LiFeSb2O7 in C2221
functional: r2SCAN+U
net spin moment: 0.00 μB/atom

Y3Ni11 in Fm-3m
functional: r2SCAN meta-GGA
net spin moment: 0.20 μB/atom

Mg8Cd16Zn7PdO32 in C2/m
functional: r2SCANh
net spin moment: 0.00 μB/atom

Ba2LaSi2O2N2F5 in I-4
functional: r2SCAN meta-GGA
net spin moment: 0.00 μB/atom

Mg8TiHg5Zn2 in Pmm2
functional: r2SCAN meta-GGA
net spin moment: 0.00 μB/atom

Sr8NiFe6RhO24 in P4/mmm
functional: r2SCAN meta-GGA
net spin moment: 0.63 μB/atom

LaTa3W3MoSe14 in P-6
functional: r2SCAN+rVV10
net spin moment: 0.00 μB/atom

Sr9C28O6 in P-3
functional: r2SCAN+rVV10
net spin moment: 0.00 μB/atom

LiBiCuSbS4 in Pmn21
functional: r2SCAN+D4
net spin moment: 0.00 μB/atom

Na7Nb2O9 in P-1
functional: r2SCAN meta-GGA
remark: the magnetic order is undecided
net spin moment: 0.06 μB/atom

Ba4Ta2Se9 in C2/c
functional: r2SCAN meta-GGA
net spin moment: 0.00 μB/atom

ThHfN2 in R-3m
functional: r2SCAN meta-GGA
net spin moment: 0.00 μB/atom